First-principles data

Task: estimate the r2SCAN with spin–orbit coupling result for LiYbBi (Pnma) (remark: The undoped crystal's own electrons and holes change the coefficient by 10 μV/K or more up to 10²¹ per cm³ at 300 K, up to 10²¹ at 600 K and up to 10²¹ at 900 K, and the second set's often at heavier doping and lower temperature too. Those values, of which some even have their sign reversed, hang on the overlap, and on giving electrons and holes the same relaxation time. r2SCAN can close a real gap; The holes are so heavy that they may hop rather than move in bands, which the calculation assumes).
Answer: S_undoped(300 K) with DOS scattering -92 uV/K, S_undoped(600 K) with DOS scattering -62 uV/K and S_undoped(900 K) with DOS scattering -42 uV/K